Simulation summary

Within HSE06, rock salt TaC (Fm-3m) (ε = +4.5% along [110], all other strain components zero) is found to have a density of states within about 0.2 eV of the Fermi energy of 0.265 states/eV per atom, an average Fermi velocity of 11.32 10⁵ m/s, a strain energy of 40.87 meV atom⁻¹ and an applied uniaxial stress (σ > 0 for tension) of 25.40 GPa.
Within optB88-vdW, monoclinic AgGeSiP3 (Cm) is found to have a density of states within about 0.2 eV of the Fermi energy of 0.092 states/eV per atom.
Within HSE06, MnP-type WP is found to have a density of states within about 0.2 eV of the Fermi energy of 0.280 states/eV per atom.
Ta5NbC4 (P4/m) (at 1.5 GPa) was studied in r2SCAN, where its density of states within about 0.2 eV of the Fermi energy equals 0.395 states/eV per atom.
ZrNi2Si2 (I4/mmm) (+1.2% biaxial strain in the (001) plane) was studied in PBEsol, where its density of states within about 0.2 eV of the Fermi energy equals 0.555 states/eV per atom, its strain energy equals 2.648 meV atom⁻¹ and its half-trace of the in-plane stress tensor (compression negative) equals 2.750 GPa.
orthorhombic ZrHfN (Cmmm) was studied in optB86b-vdW, where its density of states within about 0.2 eV of the Fermi energy equals 0.465 states/eV per atom.
Within HSE06, trigonal Ga2InAsSb2 (P3m1) ((0001) in-plane biaxial strain of -2.4%) is found to have a density of states within about 0.2 eV of the Fermi energy of 0.039 states/eV per atom.
Within LDA, cubic AlW (Fd-3m) is found to have a density of states within about 0.2 eV of the Fermi energy of 0.252 states/eV per atom and an average Fermi velocity of 4.944 10⁵ m/s.
MgYPt4 (F-43m) was studied in HSE06, where its density of states within about 0.2 eV of the Fermi energy equals 0.348 states/eV per atom, its polycrystalline shear modulus in the Voigt-Reuss-Hill approximation equals 62.49 GPa, its E_VRH equals 167.6 GPa, its c11 equals 239.0 GPa, its c12 equals 144.2 GPa and its c44 equals 75.17 GPa.
ScZrCuZn (P4mm) (on the lattice of ScZrAuZn) was studied in WC, where its density of states within about 0.2 eV of the Fermi energy equals 1.272 states/eV per atom and its average Fermi velocity equals 1.800 10⁵ m/s.
Pt2CdCu (P4mm) was studied in LDA, where its density of states within about 0.2 eV of the Fermi energy equals 0.480 states/eV per atom and its average Fermi velocity equals 6.734 10⁵ m/s.
Within MS-PBEl, V6PtMg (Pm-3) (remark: doubtful: the average over energy may be far from the value at the Fermi level itself, and can even change the other way) is found to have a density of states within about 0.2 eV of the Fermi energy of 1.129 states/eV per atom.